Simulation summary

Compound; Symmetry; System; Functional; Remark; Excess energy of the relaxed damaged cell over the undamaged cell following a recoil of 81 eV [eV]; Excess energy of the relaxed damaged cell over the undamaged cell following a recoil of 88.7 eV [eV]
magnesium oxide; Fm-3m; lattice Mg atom given an initial recoil energy, PKA coordinated by 6 O, 184-atom supercell, 0 K, recoil direction [-1 -0.15 0.14], 12° from the direction to a bonded neighbor, impact parameter 0.4 Å with the O atom 2.0 Å ahead; r2SCAN molecular dynamics; not checked against measurements; 9.40; 10.04